Calculated properties

WSTe (space group Cm), neutral Te-on-S antisite (site 4 of 4), 24-atom cell, μi = μi(pure element) by DFT-r2SCAN (remark: doubtful: it includes the strain energy of another functional's geometry) -> formation energy 1.21 eV
In5GaP2As4 (space group P3m1), Zn substituting for Ga, 1 in 4 by DFT-r2SCAN -> lattice constant a 4.212 Å, lattice constant c 20.75 Å, mean distance from the doped site to its 4 nearest neighbours 2.498 Å, change in volume per atom -0.239 %
NaHSe (space group Ama2), neutral Se vacancy, 24-atom cell by DFT-PBEsol -> calculated widest gap near the Fermi level 2.665 eV, calculated gap between filled and empty levels 2.665 eV
AgAuSr (space group Pnma), (110) surface plane, 7.9 Å thick film by PET-OMat-S (machine-learned potential) -> surface energy 0.64 J/m²